First-principles data

Mg on Zn's site in ZnInGaO4 (R3m) (ordered model, neutral) was studied in r²SCAN, where its Mg–O distance to the 3 nearest O neighbors equals 1.99 Å, its force constant k of the Mg–O stretch (3 nearest O atoms) equals 5.4 eV/Å², its d(Mg–O) for the 4th nearest O atom equals 2.00 Å, its bond-stretching force constant k between Mg and its 4th closest O atom equals 4.8 eV/Å², its d(Mg–O) for the 5th nearest O atom equals 2.35 Å and its bond-stretching force constant k between Mg and its 5th closest O atom equals -1.1 eV/Å².
Within r2SCAN+rVV10, the reaction P(SiH3)3(g) + Cl* → P(SiH3)2* + SiH3Cl(g) (exchange with a surface group; the two bonds swap partners) at a surface Ge atom next to Si on Cl-covered Si(001)-2×1 (2.36 nm² cell) (remark: not checked against measurements; includes a rearrangement after desorption) is found to have an overall activation energy, largest rise from any state to a later one, with desorption included of 0.99 eV.
Within HSE06-D3(BJ)//r2SCAN+rVV10, the etch step H2O2(g) → H2O (near the surface, with no covalent bond to it) + O (on its neighbour Si and the site's own Si), with the surface's Si-Si (the named bond) parted (the first reaction of H2O2 near the Si-Si back bond of (*Si)3SiF) on (111) surface of silicon with one H atop every top-layer Si atom (1.15 nm² cell) (remark: not checked against measurements) is found to have an E_ads before reaction (negative = bound) of -0.24 eV and an energy of the product relative to the separated reactants of -4.74 eV.
Within harmonic transition-state theory on optB88-vdW//rev-vdW-DF2, the reaction RuO(CH3)F3* → RuOF3* + CH3* on Ru(0001) (remark: the same calculation in rev-vdW-DF2 missed its lab check on barriers; further bonds break past the saddle) is found to have a log10 of the rate constant of the forward reaction in s⁻¹ at 200 °C of 8.6, a log10 of the rate constant of the forward reaction in s⁻¹ at 300 °C of 9.5, a log10 of the rate constant of the forward reaction in s⁻¹ at 400 °C of 10.2 and a common logarithm of the rate constant of the back reaction in s⁻¹ per site, at 300 °C and unit coverages of 5.0.
Pt in place of one Co atom 1.9 Å below the ferromagnetic Co(0001) surface was studied in RPBE on rescaled rev-vdW-DF2 geometries (remark: the same calculation in rev-vdW-DF2 missed its lab check on pure metals), where its Pt-for-Co substitutional energy E_subst (reference states: pure solid Pt, pure ferromagnetic solid Co) equals -0.04 eV and its impurity segregation energy, E(this site) − E(same site type 4.0 Å deep) equals 0.15 eV.
Within CCSD(T)-corrected RPA+rSE//r2SCAN+rVV10, H2O on amorphous Si3N4 with fluorine at 4.3 per nm² and NH at 4.3 per nm² (coverage 0.86 per nm², intact) (remark: not checked against measurements; one small patch, and a learned potential made the glass; the surface is metastable, as it has a lower form; at best metastable, as a reacted form is lower in r2SCAN+rVV10) is found to have an E_ads (negative for stable adsorption) of -0.54 eV.
A Ta atom (in C10H31N5Ta; bonded to 5 N, and to O of the surface) of reacted Ta(NMe2)5 (turned into C10H31N5Ta (with H from the slab, on O)) on am-Al2O3 with a surface OH concentration of 7.2 per nm² (coverage 0.45 per nm²) was studied in r2SCAN on r2SCAN+rVV10 geometries (remark: one small patch, and a learned potential made the glass; the surface is metastable, as it has a lower form; other products may be lower), where its ground-state QTAIM charge of Ta equals 2.65 e, its final-state Bader charge of Ta, including the core-hole charge equals 2.35 e and its gain in QTAIM electron population of the adsorbate due to the core hole (exaggerates the charge transfer) equals 0.13.
the aqueous cleavage of the Ga-O bond of Ga(OH)2(H2O)-OSn(OH)3 (a cluster model of an oxide of In, Ga, Zn or Sn, such as IGZO or ITO) by HF2⁻ (3 further explicit waters, etchant at 1 mol/L, a path on which the metal first binds the new group) was studied in ωB97M-V/SMD//B3LYP-D4 (remark: this method missed its lab check; includes the metal's uptake of water; the metal may hold too few waters; forms with a further bridge, which can be much lower, were left out), where its E_elec(RC) rel. to isolated reactants equals -157.3 kJ mol⁻¹, its electronic energy of the first transition state (Ga–F bond formation with hydrogen transfer) with respect to the isolated reactants equals -136.3 kJ mol⁻¹, its electronic energy change from separated reactants to the intermediate in which the metal has gained a ligand other than water and the bond is still intact equals -169.6 kJ mol⁻¹, its ΔE(TS2, Ga–O cleavage) relative to separated reactants equals -154.1 kJ mol⁻¹ and its Eel(product complex) − Eel(separated reactants) equals -172.6 kJ mol⁻¹.